DFT results

r2SCAN+rVV10 predicts that AuAgRb2Br6 (I4/mmm) has an average Bader volume of Rb of 31.1 Å^3, an average Bader volume of Ag of 18.0 Å^3, an average Bader volume of Au of 19.8 Å^3 and an average Bader volume of Br of 36.5 Å^3. DFT (r2SCAN) predicts that PdMgSrSi2 (I-4m2) has a principal EFG component V_zz at the Si site of -2.35 ×10²¹ V/m² and a η_Q(Si) of 0.43.